First-principles data

1. amorphous Ga-Zn oxide (Ga:Zn = 1:5), O atom (bonded to 4 Zn; 3.36 Å from the defect) at an O vacancy holding two H (charge 0; as two H on metals; the missing O was bonded to 1 Ga and 3 Zn; nearest metals Ga at 1.8 Å, Zn at 2.0 Å, Zn at 2.7 Å, Zn at 2.8 Å and Zn at 3.1 Å): HSE06 on r²SCAN geometries (remark: such values missed their lab check; a learned potential made the glass; the sign means little, as η is near 1) ¹⁷O quadrupole coupling C_Q (eQV_zz/h) -1.79 MHz
2. wurtzite AlN [P63mc], Y substituting for Al adjacent to an interstitial H atom, charge 0, spin 1/2, about Cs symmetry, nucleus: Al with 4 N at 1.85 to 1.93 Å and 1 H at 2.00 Å, 2.0 Å from the atom with the most spin, mean of 2 alike: DD-PBE0 on HSE06 geometries (remark: this charge is never the stable one) ²⁷Al CQ 4.32 MHz, spin-up minus spin-down electron count in the atom's Voronoi cell 0.003 electrons